When GeTe (R3m) at ambient pressure is measured, the thermal conductivity is 4.4 W/(m K). When GeTe (rhombohedral, R3m) is measured, the thermal conductivity is 8 W/(m K) (300 K, total, p-type with high carrier concentration). alpha-germanium telluride (pressurized to 2 GPa) was studied in PET-MAD-S 1.6 (machine-learned potential), where its mean phonon thermal conductivity κ$_{ph}$ at a temperature of 300 K equals 6.224 W m⁻¹ K⁻¹, its 300 K lattice thermal conductivity (LTC) transverse to the c axis equals 6.737 W m⁻¹ K⁻¹, its c-axis lattice thermal conductivity at 300 K equals 5.198 W m⁻¹ K⁻¹ and its direction-averaged lattice contribution to the thermal conductivity at 300 K with every element isotopically pure equals 6.484 W m⁻¹ K⁻¹.